Compound, Symmetry, Theory, Result
Ba2MgZn3Si4, P-4m2, r2SCAN meta-GGA, imaginary part of the interband dielectric function at 3 eV 20; imaginary part of the interband dielectric function at 5 eV 7.2
orthorhombic La2Mg4RhPd, Amm2, r2SCAN meta-GGA, imaginary part of the interband dielectric function at 3 eV 9.8; imaginary part of the interband dielectric function at 5 eV 5.1
rhombohedral LaPd4In2Al, R-3m, r2SCAN meta-GGA, imaginary part of the interband dielectric function at 0.5 eV 68; imaginary part of the interband dielectric function at 0.75 eV 41; imaginary part of the interband dielectric function at 1 eV 37; imaginary part of the interband dielectric function at 1.25 eV 20; imaginary part of the interband dielectric function at 1.5 eV 15; imaginary part of the interband dielectric function at 2 eV 6.6
tetragonal NbVMn2, P4/mmm, r2SCAN meta-GGA, imaginary part of the interband dielectric function at 3 eV 24; imaginary part of the interband dielectric function at 5 eV 11
cubic PtCuSi, F-43m, r2SCAN meta-GGA, imaginary part of the interband dielectric function at 3 eV 3.6; imaginary part of the interband dielectric function at 5 eV 7.3
tetragonal AgCu2TeSe4, I-42m, r2SCAN+rVV10, imaginary part of the interband dielectric function at 3 eV 6.1; imaginary part of the interband dielectric function at 5 eV 6.0
PdCu2Zn5, I4/mmm, r2SCAN meta-GGA, imaginary part of the interband dielectric function at 3 eV 9.2; imaginary part of the interband dielectric function at 5 eV 6.7
monoclinic LaMg9Zn3, C2/m, r2SCAN meta-GGA, imaginary part of the interband dielectric function at 3 eV 8.2; imaginary part of the interband dielectric function at 5 eV 2.2
trigonal Ba3Pt2Zn2As4, P-3m1, r2SCAN+rVV10, imaginary part of the interband dielectric function at 3 eV 6.4; imaginary part of the interband dielectric function at 5 eV 8.9
orthorhombic ZrPdSn, Pnma, r2SCAN meta-GGA, imaginary part of the interband dielectric function at 3 eV 13; imaginary part of the interband dielectric function at 5 eV 9.3
hexagonal CaNi2Al9, P6/mmm, r2SCAN meta-GGA, imaginary part of the interband dielectric function at 3 eV 19; imaginary part of the interband dielectric function at 5 eV 5.5
orthorhombic TiRh5, Cmmm, r2SCAN meta-GGA, imaginary part of the interband dielectric function at 0.5 eV 146; imaginary part of the interband dielectric function at 0.75 eV 99; imaginary part of the interband dielectric function at 1 eV 73; imaginary part of the interband dielectric function at 1.25 eV 61; imaginary part of the interband dielectric function at 1.5 eV 52; imaginary part of the interband dielectric function at 2 eV 39